Computed values

| Crystal | System | Method | Remark | Result |
|---|---|---|---|---|
| an O vacancy near the interface of SiO2 on Si(110) | 0.6 Å into the amorphous SiO2 from interface 2, at a site bonded to 2 Si | r²SCAN | one site in one model; one charge is only metastable; the same calculation in HSE06 missed its lab check | E_t − E_v (+1/0), Si -2.72 eV |
| twofold-coordinated N with a dangling bond (bonded to two Si) near the Si3N4/Si(001) interface | distance from interface 2 into the Si: 0.1 Å | HSE | one site in one model; this method failed its lab check | E_t − E_v (0/-1), Si 0.11 eV |
| Si dangling bond (backed by two Si and one O) with B in place of the Si near the interface of HfO2/SiO2 on Si(001) | 0.6 Å below the upper SiO2/Si(001) interface (interface 1), in the Si | HISS | one site in one model; one charge is only metastable; its depth differs with its charge; the same calculation in HSE06 missed its lab check | E_t − E_v (+2/0), Si -0.84 eV; E_t − E_v (+1/0), Si -1.70 eV |
| a Si dangling bond (backed by two N and one O) with P in place of the Si near the interface of Si4O5N2 on Si(001) | 4.1 Å into the amorphous Si4O5N2 from interface 1 | r²SCAN | one site in one model; one charge is only metastable; includes a wider rearrangement of the stack; the same calculation in HSE06 missed its lab check | E_t − E_v (0/-1), Si 1.84 eV |